First-principles data

crystal; system; functional; remark; result
cation-anion co-doped HfO2 (Ta on 3.12% of metal sites, N on 1.56% of anion sites) in the antipolar orthorhombic Pbca phase; 0 GPa, Hf31TaO63N quasirandom supercell, single configuration; HSE06 on r2SCAN+rVV10 geometries; not checked against measurements; energy relative to the polar Pca21 phase -12.4 meV per formula unit
amorphous In-Ga-Zn oxide (In:Ga:Zn = 3:1:2); O atom (neighbours Zn at 1.90 Å (which has 4 O), In at 2.15 Å (5 O), In at 2.17 Å (6 O), In at 2.35 Å (6 O)), defect-free, quenched sample 3; r2SCAN ΔSCF; "not checked against measurements; a learned potential made the glass"; core-level O 1s binding-energy shift (relative to its element's mean in the defect-free film) 0.52 eV
wurtzite Zn0.67Mg0.33O(0001) thin-film capacitor with its top and bottom Ir(111) electrodes shorted together; 8 cation layers thick, ordered alloy with minority cations in zigzag chains, fcc Ir strained to match the film, abrupt interfaces, single domain; RPBE on r2SCAN+rVV10 geometries; "the same calculation in HSE06 missed its lab check; a band edge is near the Fermi level in r2SCAN+rVV10, so carriers may spill into the film"; "electron barrier (interface that the polarization points away from) -0.08 eV; electron barrier (interface that the polarization points toward) 0.81 eV; hole barrier (interface that the polarization points away from) 1.90 eV; hole barrier (interface that the polarization points toward) 1.02 eV"
gas-phase reaction Si(CH3)3(OCH3) + HOSiH2OSiH2OH → Si(CH3)3(OSiH2OSiH2OH) + CH3OH; "second reactant: a molecular model of a pair of neighbouring silanols; surface modeled: silica"; transition-state theory with Eckart tunneling on r2SCAN-D4//ωB97X-D3(BJ); "not checked against measurements; a proton relay through the neighboring OH wasn't searched, and can be far lower"; "log10 of the rate constant in cm³ molecule⁻¹ s⁻¹ (100 °C, high-pressure limit) -29.3; log10 of the rate constant in cm³ molecule⁻¹ s⁻¹ (200 °C, high-pressure limit) -26.7; log10 of the rate constant in cm³ molecule⁻¹ s⁻¹ (300 °C, high-pressure limit) -25.0; log10 of the rate constant in cm³ molecule⁻¹ s⁻¹ (400 °C, high-pressure limit) -23.7"